{"formula": "Mg₃TeSe₂", "sg": "No. 9", "xc": "HSE06", "calculated lowest direct bandgap [eV]": 3.26, "calculated band gap in the presence of spin-orbit coupling [eV]": 3.09, "calculated min. direct gap (incl. SOC) [eV]": 3.09}
{"formula": "Sr₃Pd₂O₆ (strontium palladium oxide)", "sg": "No. 15", "xc": "HSE06", "calculated lowest direct bandgap [eV]": 3.20, "calculated band gap in the presence of spin-orbit coupling [eV]": 3.19}
{"formula": "Ti₅V(PO₄)₆", "sg": "No. 1", "xc": "HSE06", "calculated lowest direct bandgap [eV]": 1.45}
{"formula": "Sr₂PtSnO₆ (strontium platinum tin oxide)", "sg": "No. 14", "xc": "HSE06", "calculated lowest direct bandgap [eV]": 2.23, "calculated band gap in the presence of spin-orbit coupling [eV]": 2.18, "calculated min. direct gap (incl. SOC) [eV]": 2.18}
{"formula": "KLiRuCl₆ (potassium lithium ruthenium chloride)", "sg": "No. 163", "xc": "HSE06", "calculated lowest direct bandgap [eV]": 1.79}
{"formula": "ordered Hf₀.₂Ti₀.₈Se₂", "sg": "No. 164", "xc": "HSE06", "calculated lowest direct bandgap [eV]": 0.63, "calculated band gap in the presence of spin-orbit coupling [eV]": 0.00}
{"formula": "NaTiVS4", "sg": "Cm", "xc": "HSE06", "calculated lowest direct bandgap [eV]": 1.09}
{"formula": "NASICON-type MgTi₄(PO₄)₆", "xc": "r2SCAN", "calculated lowest direct bandgap [eV]": 3.02}
{"formula": "PdC₁₀N₂H₁₀I₂", "sg": "No. 12", "xc": "HSE06", "calculated lowest direct bandgap [eV]": 2.98, "calculated band gap in the presence of spin-orbit coupling [eV]": 2.72, "calculated min. direct gap (incl. SOC) [eV]": 2.81}
{"formula": "Na2V3Br8", "sg": "R-3m", "xc": "HSE06", "calculated lowest direct bandgap [eV]": 4.01}
{"formula": "CaBiS₂F", "sg": "No. 129", "xc": "HSE06", "calculated lowest direct bandgap [eV]": 1.11, "calculated band gap in the presence of spin-orbit coupling [eV]": 0.54, "calculated min. direct gap (incl. SOC) [eV]": 0.54}
{"formula": "Cd2Nb2O7", "sg": "Ima2", "xc": "HSE06", "calculated lowest direct bandgap [eV]": 4.00, "calculated band gap in the presence of spin-orbit coupling [eV]": 3.55}
{"formula": "SrNpIrO₆ (strontium neptunium iridium oxide)", "sg": "No. 163", "xc": "HSE06", "calculated lowest direct bandgap [eV]": 1.67}
{"formula": "AuAlS₂ (gold aluminum sulfide)", "sg": "No. 67", "xc": "HSE06", "calculated lowest direct bandgap [eV]": 3.10, "calculated band gap in the presence of spin-orbit coupling [eV]": 2.93, "calculated min. direct gap (incl. SOC) [eV]": 3.00}
{"formula": "monoclinic ErP₅O₁₄", "xc": "HSE06", "remark": "4f levels left out", "calculated lowest direct bandgap [eV]": 7.56}
{"formula": "Cs₂PoS₂", "sg": "No. 36", "xc": "r2SCAN+rVV10", "calculated lowest direct bandgap [eV]": 1.32, "calculated band gap in the presence of spin-orbit coupling [eV]": 1.07}